When ScAgS2 (R3m) is calculated with r2SCAN, the mean Bader charge (Ag) is 0.52 e, the mean Bader charge (Sc) is 1.86 e and the mean Bader charge (S) is -1.19 e.

When GaCu4Pd (P-3m1) is calculated with r2SCAN, the mean Bader charge (Pd) is -0.50 e, the mean Bader charge (Cu) is 0.03 e and the mean Bader charge (Ga) is 0.36 e.

We ran r²SCAN+rVV10 on RbCuMgSe2 (Cmme) and found that its mean Bader charge (Rb) is 0.82 e, its mean Bader charge (Cu) is 0.22 e, its mean Bader charge (Mg) is 1.64 e and its mean Bader charge (Se) is -1.34 e.

We ran r2SCAN on IrNaCs2F6 (Fm-3m) and found that its mean Bader charge (Cs) is 0.92 e, its mean Bader charge (Na) is 0.92 e, its mean Bader charge (Ir) is 1.69 e and its mean Bader charge (F) is -0.74 e.

We ran r2SCAN on SrRhC2 (Amm2) and found that its mean Bader charge (Sr) is 1.47 e, its mean Bader charge (Rh) is -0.04 e and its mean Bader charge (C) is -0.72 e.

We ran r2SCAN on NiTiZr (Pnma) and found that its mean Bader charge (Zr) is 1.19 e, its mean Bader charge (Ti) is 1.08 e and its mean Bader charge (Ni) is -2.27 e.

When rock-salt NdSe (Fm-3m) is calculated with r²SCAN+rVV10, the mean Bader charge (Nd) is 1.56 e and the mean Bader charge (Se) is -1.56 e.

When Mn4SbSe8 (R-3m) is calculated with r2SCAN, the mean Bader charge (Mn) is 1.18 e, the mean Bader charge (Sb) is 1.11 e and the mean Bader charge (Se) is -0.73 e.

When AgIr3La2Sb4 (P-4m2) is calculated with r2SCAN, the mean Bader charge (La) is 1.61 e, the mean Bader charge (Ir) is -1.23 e, the mean Bader charge (Ag) is -0.23 e and the mean Bader charge (Sb) is 0.17 e.

When C11H11N3O2S (P-1) is calculated with r²SCAN+rVV10, the mean Bader charge (C) is 0.22 e, the mean Bader charge (H) is 0.12 e, the mean Bader charge (O) is -1.38 e, the mean Bader charge (N) is -1.36 e and the mean Bader charge (S) is 3.19 e.

When IrRh (C2/m) is calculated with r2SCAN, the mean Bader charge (Rh) is 0.10 e and the mean Bader charge (Ir) is -0.10 e.

When PmPr2Rb3O6 (C2/m) is calculated with r2SCAN, the mean Bader charge (Rb) is 0.80 e, the mean Bader charge (Pr) is 2.12 e, the mean Bader charge (Pm) is 2.11 e and the mean Bader charge (O) is -1.46 e.

When V2SiO7 (Pa-3) is calculated with r2SCAN, the mean Bader charge (V) is 2.34 e, the mean Bader charge (Si) is 3.37 e and the mean Bader charge (O) is -1.15 e.

When Ir3RuCa2Si4 (P-4m2) is calculated with r2SCAN, the mean Bader charge (Ca) is 1.43 e, the mean Bader charge (Ru) is -0.91 e, the mean Bader charge (Ir) is -2.07 e and the mean Bader charge (Si) is 1.06 e.

We ran r2SCAN on Ga2IrSc3 (P4/mmm) and found that its mean Bader charge (Sc) is 1.49 e, its mean Bader charge (Ir) is -1.95 e and its mean Bader charge (Ga) is -1.26 e.

We ran r2SCAN on Ba2SrTaO6 (P21/c) and found that its mean Bader charge (Ba) is 1.59 e, its mean Bader charge (Sr) is 1.59 e, its mean Bader charge (Ta) is 3.00 e and its mean Bader charge (O) is -1.30 e.

When BeYb2Si2O7 (P-42_1m) is calculated with r2SCAN, the mean Bader charge (Yb) is 1.66 e, the mean Bader charge (Be) is 1.77 e, the mean Bader charge (Si) is 3.30 e and the mean Bader charge (O) is -1.67 e.

When LaSr2Se3 (P-3m1) is calculated with r²SCAN+rVV10, the mean Bader charge (Sr) is 1.46 e, the mean Bader charge (La) is 1.62 e and the mean Bader charge (Se) is -1.52 e.

When NiRa2F6 (I4/mmm) is calculated with r²SCAN+U, the mean Bader charge (Ra) is 1.76 e, the mean Bader charge (Ni) is 1.47 e and the mean Bader charge (F) is -0.83 e.

We ran r2SCAN on PtNd (Cmcm) and found that its mean Bader charge (Nd) is 1.56 e and its mean Bader charge (Pt) is -1.56 e.

When GaLaSi (P6_3/mmc) is calculated with r2SCAN, the mean Bader charge (La) is 1.38 e, the mean Bader charge (Ga) is -0.51 e and the mean Bader charge (Si) is -0.87 e.

When Sr3PbNiO6 (R-3c) is calculated with r²SCAN+U, the mean Bader charge (Sr) is 1.59 e, the mean Bader charge (Pb) is 1.91 e, the mean Bader charge (Ni) is 1.22 e and the mean Bader charge (O) is -1.32 e.

When Zn4Pt2Pd5 (C2/m) is calculated with r2SCAN, the mean Bader charge (Pd) is -0.23 e, the mean Bader charge (Pt) is -0.53 e and the mean Bader charge (Zn) is 0.56 e.

We ran r2SCAN on GaAg3La3 (C2/m) and found that its mean Bader charge (La) is 1.32 e, its mean Bader charge (Ag) is -1.10 e and its mean Bader charge (Ga) is -0.67 e.